- MgCdSi2Sb3As in No. 1: HSE E_f -0.1 eV atom⁻¹
- KLu2NbO6 in C2/m: BEEF-vdW E_f -3.1 eV atom⁻¹
- BaSr3AsGe3 in No. 25: MS-PBEl (remark: doubtful: it includes the strain energy of another functional's geometry) E_f -0.7 eV atom⁻¹
- Cd2Pb3S2Te3 in No. 160: GGA-PBEsol E_f -0.3 eV atom⁻¹
- Nb2RuMo in No. 12: HSE E_f -0.2 eV atom⁻¹
- Zn2SnSiAs4 in I-4: r²SCAN+D3(BJ) (remark: doubtful: it includes the strain energy of another functional's geometry) E_f -0.3 eV atom⁻¹
- ZnSnS2 in No. 26: rev-vdW-DF2 E_f -0.6 eV atom⁻¹
- CaZr2Ir2 in No. 139: PET-OMat-S (machine-learned potential) E_f -0.7 eV atom⁻¹
- HfTiMoCu in No. 216: AM05 E_f -0.1 eV atom⁻¹
- Be2SeS in No. 74: rVV10 E_f -0.8 eV atom⁻¹
- InGa3AsSb3 in R3m: r²SCAN+SOC E_f -0.2 eV atom⁻¹
- Al3GaPAsSb2 in Amm2: TM E_f -0.2 eV atom⁻¹
- Tl3SbS3 in No. 8: r²SCAN+SOC (remark: doubtful: it includes the strain energy of another functional's geometry) E_f -0.1 eV atom⁻¹
- InGa3PSb3 in No. 38: GGA-PBEsol E_f -0.1 eV atom⁻¹
- RbYTe2 in No. 164: r²SCAN E_f -1.7 eV atom⁻¹
- LiRh2Ga in No. 225: HSE E_f -0.7 eV atom⁻¹